orthorhombic WCuAl (Imma, orthorhombic), in the TaCuAl lattice | GGA-PBEsol | resistivity ρ at 300 K: 43.9 uOhm cm
tetragonal YAuIn₅ (P4/mmm, tetragonal) | GGA-PBEsol | resistivity ρ at 300 K: 20.9 uOhm cm
Ca2ZnGa3Al4 (P-4m2) | r2SCAN meta-GGA | resistivity ρ at 300 K: 23.6 uOhm cm
hexagonal MgPd₂Zn₃ (P6/mmm, hexagonal) | GGA-PBEsol | resistivity ρ at 300 K: 9.4 uOhm cm